formula, symmetry, system, method, result
ScIn2S4, #74, "Sc(In)⁰ (4-fold site), cell size N_atoms = 28", hybrid DFT (HSE06), density of states within about 0.4 eV of the Fermi level 0.320 states/eV per atom
Ti4Zr2Co5Rh, #139, -, HSE12, density of states within about 0.4 eV of the Fermi level 0.419 states/eV per atom
Co3PdNi3, R3, "neutral Pd-on-Co antisite, 28-atom cell", DFT (PBEsol), density of states within about 0.4 eV of the Fermi level 1.141 states/eV per atom; spin polarisation near the Fermi level -62.97 %; net spin moment of the cell 28.03 μB; largest spin moment on one atom 1.776 μB
Fe7B3, #186, -, DFT (r2SCAN), density of states within about 0.4 eV of the Fermi level 0.454 states/eV per atom; spin polarisation near the Fermi level -30.42 %; largest spin moment on one atom 2.590 μB